Formula & Space group & System & Theory & ⁶⁹Ga quadrupolar coupling constant CQ [MHz] & Voronoi atomic spin population ρ [electrons] \\
\hline
wurtzite GaN & P63mc & Be on Ga's site next to Mn on Ga's site, charge -1, spin 2, about Cs symmetry, nucleus: Ga with 4 N at 1.94 to 1.97 Å, 3.1 Å from the atom with the most spin, mean of 2 alike & DD-PBE0 on HSE06 geometries & 5.72 & 0.009 \\